Computed values

Calculations on Li2HfS3 in C2/m with HSE06 yield a computed band gap of 2.54 eV.
Calculations on LiMnP in No. 131 with HSE06+D3 yield a volume of 15.7 Å³ per atom.
Calculations on KRuO<sub>3</sub> in No. 63 with r2SCAN yield a computed band gap of 0.41 eV.
Calculations on Li<sub>2</sub>CrO<sub>3</sub> in No. 12 (double counting: following, kelvin: 600) with PBEsol+DMFT at 600 K, paramagnetic yield a paramagnet's gap by DMFT of 0.0 eV, a mass enhancement by DMFT of 5.3, an electronic heat capacity coefficient γ by DMFT, per formula unit of 32.9 mJ/(mol K²), a paramagnet's largest lasting local moment along one axis by DMFT of 1.9 μB and a largest instantaneous local moment along one axis by DMFT of 2.31 μB.
Calculations on lithium metaborate (LiBO<sub>2</sub>) in No. 122 with G₀W₀@r2SCAN, before the exciton yield a computed band gap by G0W0, before the exciton of 10.83 eV.
Calculations on YbNi<sub>4</sub>As<sub>2</sub> in No. 136 with r2SCAN yield a formation energy of -0.60 eV per atom.
With r2SCAN, we obtain for CsMo<sub>2</sub>F<sub>7</sub> in No. 125 a volume of 17.4 Å³ per atom.
With DD-r2SCANH with spin-orbit coupling, we obtain for Lu<sub>3</sub>H<sub>2</sub>Te<sub>3</sub>F in No. 189 an excess of the least direct gap over the band gap by DD-r2SCANH of 0.49 eV.
Calculations on Mn<sub>2</sub>CrN<sub>4</sub> in No. 227 with r2SCAN yield a largest atomic moment of 2.84 μB, a magnetisation of 1.36 T, a size of the spin polarisation at Fermi level of 85 % and a lead of parallel spins over the best other order of 37 meV per magnetic atom.
Calculations on LiTe in No. 194 with r2SCAN yield a formation energy of -0.81 eV per atom.
Calculations on Na<sub>2</sub>Rh<sub>2</sub>GaAs in No. 99 with r2SCAN yield a density of 5.63 g/cm³, a cohesive energy of 3.70 eV/atom and a states at Fermi level of 0.183 per eV per atom.
Calculations on Ti<sub>2</sub>TaCo<sub>6</sub>Ge<sub>3</sub> in No. 164 with r2SCAN yield a volume of 12.5 Å³ per atom.